Simulation summary

Calculations on AgTeSe (P1, #1) with r2SCAN+rVV10 yield a first-neighbor distance r(Ag–Se) of 2.53 angstrom and a first-neighbor distance r(Te–Se) of 2.56 angstrom. With r2SCAN meta-GGA, we obtain for intermetallic Y5Ir2 (C2/c, #15) a first-neighbor distance r(Y–Ir) of 2.74 angstrom.